Compound & Space group & Case & Theory & Remark & Result \\
\hline
tetragonal CdSeSnTe & P4/mmm, no. 123 & - & GGA-PBEsol & - & calculated band gap 0.00 eV \\
trigonal Hf2S6Se4Sn3 & P3m1, no. 156 & - & PET-MAD-S 1.6+D3(BJ) (machine-learned potential) & - & volume 23.9 Å³ per atom \\
tetragonal AgAu2Bi2In & P-4m2, no. 115 & - & TM & - & volume 24.7 Å³ per atom \\
MnGeO2 & Cmc21 & +2% biaxial strain in the (010) plane & rev-vdW-DF2 & - & volume 13.9 Å³ per atom \\
trigonal Ge3Si & P3m1, no. 156 & - & PET-MAD-S 1.6 (machine-learned potential) & - & volume 22.2 Å³ per atom \\
orthorhombic Ba4BiI5 & Immm, no. 71 & +3.38% shear, axes [010] and [001] & r²SCAN & - & mean distance to the nearest neighbour 3.485 Å; shortest distance from Bi to its first shell of neighbours 3.489 Å; longest distance from Bi to its first shell of neighbours 3.589 Å \\
CoNiAgCu & Pmm2 & -0.5% uniaxial strain along [001] & MACE-MPA-0 (machine-learned potential) & - & volume 13.1 Å³ per atom \\
tetragonal BiCd2Cs2P & P4mm, no. 99 & - & DFT-LDA & without LO-TO splitting & top optical phonon 225 cm⁻¹ \\
triclinic aluminium tantalate & P1, no. 1 & - & MS2 & - & calculated band gap 3.12 eV \\
tetragonal AuNi6Pt & P4/mmm, no. 123 & -1.5% equibiaxial strain in (001) & EAM (force field) & - & energy relative to the unstrained cell 3.152 meV/atom; mean in-plane stress, positive in tension -2.938 GPa \\
triclinic C16H11BrO & P1, no. 1 & - & r2SCAN+rVV10 & - & hole mass (harmonic mean over directions) 2.559 m_e \\
orthorhombic As3Ga5InSb3 & Pmm2, no. 25 & - & r²SCAN & - & elastic Debye temperature 279.7 K \\